Simulation summary

According to HSE, a vanadium-on-Hf substitution in zircon-type HfSiO4 (charge -2, spin 3/2, about C2v symmetry, nucleus: Si with 4 O at 1.60 to 1.64 Å, 3.73 Å from the atom with the most spin, mean of 2 alike) (remark: the isotropic part lacks core polarization) has an isotropic ²⁹Si hyperfine coupling a of -5.25 MHz and an axial ²⁹Si hyperfine coupling b (A∥ = a + 2b) of -0.47 MHz.
According to DD-PBE0 on HSE06 geometries, the Ga_{Si}–Cr_{i} pair in diamond cubic Si (charge +1, spin 2, about Cs symmetry, nucleus: Si with 4 Si at 2.33 to 2.36 Å, 4.88 Å from the atom with the most spin) (remark: the isotropic part lacks core polarization) has an isotropic ²⁹Si hyperfine coupling a of -7.00 MHz and an axial ²⁹Si hyperfine coupling b (A∥ = a + 2b) of -0.83 MHz.
According to r2SCAN on HSE06 geometries, Ga on Si's site next to Mg on Si's site in 4H-SiC (P63mc) (4H polytype, charge 0, spin 3/2, on the hexagonal site of Si and the quasi-cubic site of Si, about Cs symmetry, nucleus: Si with 4 C at 1.85 to 1.88 Å, 5.02 Å from the atom with the most spin, mean of 2 alike) (remark: the isotropic part lacks core polarization) has an isotropic ²⁹Si hyperfine coupling a of 8.81 MHz and an axial ²⁹Si hyperfine coupling b (A∥ = a + 2b) of -0.31 MHz.
According to r2SCAN on HSE06 geometries, the P_{Si}–Ti_{Si} pair in beta-Si3N4 (charge 0, spin 1/2, about C1 symmetry, nucleus: Si with 4 N at 1.68 to 1.76 Å, 2.99 Å from the atom with the most spin) (remark: the isotropic part lacks core polarization) has an isotropic ²⁹Si hyperfine coupling a of -14.9 MHz and an axial ²⁹Si hyperfine coupling b (A∥ = a + 2b) of 0.58 MHz.